Computed values

HSE06-D3(BJ)//r2SCAN+rVV10 run on α-cristobalite SiO2(101) surface with 4.9 single silanol groups/nm², reaction Zr-O-H* + TiCl4 → Zr-O-TiCl3* + HCl (next cycle's ligand exchange; following O-H* + ZrCl4 → O-ZrCl3* + HCl and then O-ZrCl3* + H2O → O-ZrCl2(OH)* + HCl and then O-ZrCl2(OH)* + H2O → O-ZrCl(OH)2* + HCl and then O-ZrCl(OH)2* + H2O → O-Zr(OH)3* + HCl; the grafted Zr is bonded to one O and one OH of the surface), periodic cell with a 1.63 nm² cross section (remark: not checked against measurements) finished: adsorption energy prior to reaction (negative values indicate binding) = -1.56 eV, reaction energy at the best site found, after byproduct desorption and relative to the separated reactants = -0.56 eV